Calculated properties

Crystal & Symmetry & System & Functional & Result \\
\hline
A15 Ta$_{3}$Au & - & iron dopant on a tantalum site, substituted fraction x = 1/24 & HSE & density of electronic states g(E) within roughly 0.4 eV on either side of the Fermi level 0.775 states/eV per atom; total spin magnetic moment of the cell 0.069 μ_B; largest atomic spin magnetic moment 2.986 μ_B \\
Sr4Bi2Sb & I-42d & neutral Sb vacancy, 28-atom cell & r2SCAN+SOC & density of electronic states g(E) within roughly 0.4 eV on either side of the Fermi level 0.328 states/eV per atom \\